First-principles data

tetragonal Li2MgPb3 [P4/mmm] by r²SCAN, for the best-conducting or the mean polarisation => lowest plasmon energy for the most conductive or the average polarisation 12.76 eV
BiTiS2 [R-3m] by r²SCAN, for the best-conducting or the mean polarisation (remark: above a zero of ε1 at 3.42 eV that is too damped to count) => lowest plasmon energy for the most conductive or the average polarisation 7.52 eV
tetragonal K3RhAs [P4/nmm], wavelength: 633, thickness: 10 by PBEsol, for the best-conducting or the mean polarisation => lowest plasmon energy for the most conductive or the average polarisation 4.85 eV
BaCdSb2 [I4/mmm] by r²SCAN+rVV10, for the best-conducting or the mean polarisation => lowest plasmon energy for the most conductive or the average polarisation 11.62 eV
tetragonal Cs2Hg3PbBi4 [P4mm] by r²SCAN+rVV10, for the best-conducting or the mean polarisation (remark: above a zero of ε1 at 2.12 eV that is too damped to count) => lowest plasmon energy for the most conductive or the average polarisation 9.41 eV
B2 CaHg, wavelength: 633, thickness: 10 by PBEsol, for the best-conducting or the mean polarisation (remark: above a zero of ε1 at 3.83 eV that is too damped to count) => lowest plasmon energy for the most conductive or the average polarisation 6.54 eV
TiTa3B4 [Pmm2] by r²SCAN+rVV10, for the best-conducting or the mean polarisation => lowest plasmon energy for the most conductive or the average polarisation 23.08 eV
cubic Li2PdSi [F-43m] by r²SCAN, for the best-conducting or the mean polarisation => lowest plasmon energy for the most conductive or the average polarisation 3.06 eV
Na5Sn [F-43m] by r²SCAN, for the best-conducting or the mean polarisation (remark: above a zero of ε1 at 0.66 eV that is too damped to count) => lowest plasmon energy for the most conductive or the average polarisation 8.29 eV
Y2Se [P-3m1] by r²SCAN, for the best-conducting or the mean polarisation => lowest plasmon energy for the most conductive or the average polarisation 11.81 eV
tetragonal ScZn2Ga3 [P4mm] by r²SCAN, for the best-conducting or the mean polarisation (remark: above a zero of ε1 at 0.96 eV that is too damped to count) => lowest plasmon energy for the most conductive or the average polarisation 14.20 eV
rhombohedral ScTiC2 [R-3m], wavelength: 633, thickness: 10 by PBEsol, for the best-conducting or the mean polarisation (remark: above a zero of ε1 at 3.25 eV that is too damped to count) => lowest plasmon energy for the most conductive or the average polarisation 11.60 eV
tetragonal BaGe4 [I4/mmm] by r²SCAN, for the best-conducting or the mean polarisation => lowest plasmon energy for the most conductive or the average polarisation 12.40 eV
orthorhombic BaMg4P [Cmcm] by r²SCAN, for the best-conducting or the mean polarisation => lowest plasmon energy for the most conductive or the average polarisation 11.43 eV
In2N [P3m1] by r²SCAN+rVV10, for the best-conducting or the mean polarisation => lowest plasmon energy for the most conductive or the average polarisation 13.81 eV
orthorhombic BaSrMg2Rh [Pmmn] by r²SCAN, for the best-conducting or the mean polarisation => lowest plasmon energy for the most conductive or the average polarisation 6.80 eV
tetragonal Mg3In [I4/mmm], wavelength: 300, thickness: 10 by PBEsol, for the best-conducting or the mean polarisation => lowest plasmon energy for the most conductive or the average polarisation 11.07 eV
cubic ScTc3C [Pm-3m], wavelength: 633, thickness: 10 by PBEsol, for the best-conducting or the mean polarisation (remark: above a zero of ε1 at 1.52 eV that is too damped to count) => lowest plasmon energy for the most conductive or the average polarisation 11.77 eV
Zr2Se [Pnnm] by r²SCAN, for the best-conducting or the mean polarisation (remark: above a zero of ε1 at 1.19 eV that is too damped to count) => lowest plasmon energy for the most conductive or the average polarisation 19.38 eV
tetragonal ThFe2Si2 [I4/mmm] by r²SCAN, for the best-conducting or the mean polarisation => lowest plasmon energy for the most conductive or the average polarisation 16.47 eV
tetragonal Li2MgPt2Al3 [P-4m2] by r²SCAN, for the best-conducting or the mean polarisation => lowest plasmon energy for the most conductive or the average polarisation 2.61 eV
orthorhombic yttrium tritelluride (YTe3) [Cmcm] by r²SCAN+rVV10, for the best-conducting or the mean polarisation => lowest plasmon energy for the most conductive or the average polarisation 16.62 eV
hexagonal SrAu2Zn3 [P6/mmm], wavelength: 633, thickness: 10 by PBEsol, for the best-conducting or the mean polarisation => lowest plasmon energy for the most conductive or the average polarisation 8.50 eV
orthorhombic CaInAl [Pnma] by r²SCAN, for the best-conducting or the mean polarisation => lowest plasmon energy for the most conductive or the average polarisation 12.11 eV
YCu2 [P6/mmm] by r²SCAN, for the best-conducting or the mean polarisation => lowest plasmon energy for the most conductive or the average polarisation 5.48 eV
tetragonal SrSb2Te [P4/mmm], wavelength: 532, thickness: 10 by PBEsol, for the best-conducting or the mean polarisation => lowest plasmon energy for the most conductive or the average polarisation 14.21 eV
cubic YbNiH3 [Pm-3m], wavelength: 633, thickness: 10 by r²SCAN, for the best-conducting or the mean polarisation => lowest plasmon energy for the most conductive or the average polarisation 1.66 eV
rhombohedral Rb3Cl2 [R-3m], wavelength: 532, thickness: 10 by r²SCAN, for the best-conducting or the mean polarisation => lowest plasmon energy for the most conductive or the average polarisation 1.60 eV, interband onset energy (interband ε₂ = 1, best-conducting or average polarisation) 6.89 eV
trigonal Zr2CHF [P3m1] by r²SCAN+rVV10, for the best-conducting or the mean polarisation => lowest plasmon energy for the most conductive or the average polarisation 8.34 eV
tetragonal Ca2MgTl3 [P4/mmm] by r²SCAN, for the best-conducting or the mean polarisation => lowest plasmon energy for the most conductive or the average polarisation 10.66 eV
BaNbTe3 [P63/mmc] by r²SCAN, for the best-conducting or the mean polarisation => lowest plasmon energy for the most conductive or the average polarisation 14.18 eV
cubic Ni2AlSi3 [Pn-3m] by r²SCAN, for the best-conducting or the mean polarisation => lowest plasmon energy for the most conductive or the average polarisation 19.59 eV